Computed values

beta-mercury(II) iodate / QSGW with the vertex / band gap by QSGW with the vertex: 5.22 eV / least direct gap by QSGW with the vertex: 5.30 eV
beta-SrBr2 (Fm-3m) / QSGW with the vertex / band gap by QSGW with the vertex: 6.99 eV / least direct gap by QSGW with the vertex: 7.48 eV
CdGa2SnP4 (I-4) / QSGW with the vertex / band gap by QSGW with the vertex: 1.78 eV / least direct gap by QSGW with the vertex: 1.78 eV
orthorhombic Li2GeSe3 (Imm2, No. 44) / QSGW with the vertex / band gap by QSGW with the vertex: 2.34 eV / least direct gap by QSGW with the vertex: 2.42 eV